Calculations on monoclinic Mg2CdHgTe4 (Cm) (+1.5% (001) biaxial strain) with PBEsol yield an electron effective mass of 0.09 m0.
With SCAN, we obtain for hexagonal ordered Mg7Al0.5Ga0.5 (P-6m2) (remark: doubtful: it includes the strain energy of another functional's geometry) a formation energy from the elements of -0.02 eV/atom.
With PBE, we obtain for tetragonal ordered CsI0.5Br0.5 (P4/mmm) an electron effective mass of 0.31 m0.
Experiment gives Bi2Sn2O7 (phase not stated) an optical gap of 2.79 eV (powder, direct-transition Tauc plot, UV-vis diffuse reflectance). Calculations on γ-Bi2Sn2O7 with PBEsol yield a calculated bandgap energy of 2.64 eV.
With PET-OMAD-S (machine-learned potential), we obtain for WMoN2 (P3m1) a modulus of rigidity (Hill average) of 205.8 GPa, a Young's modulus (Voigt–Reuss–Hill average) of 518.4 GPa, a frequency of the highest optical mode at Γ in the computed cell of 632.0 cm-1 and a configurational energy relative to the ordered P-6m2 structure containing 12% unlike pairs of -2.298 meV atom⁻¹.
Calculations on L12 ZrIr3 (Pm-3m) with r²SCAN (remark: without LO-TO splitting) yield a top zone-centre optical mode of 206 cm-1.
Calculations on a nanosheet of ordered W0.25Mo0.75O3 (uniaxial strain εyy = +2%, y in-plane and ⊥ shortest lattice vector) with r²SCAN (remark: doubtful) yield an E_vac − E_CBM of 7.99 eV.
Calculations on tetragonal Pb4SnSe5 (I4/mmm) (ε_biax = +2.4% in the (001) plane, all other strains zero) with GFN1-xTB (tight binding) yield a strain energy per atom of 25.60 meV atom⁻¹ and an average in-plane normal stress (+ tensile, − compressive) of 6.348 GPa.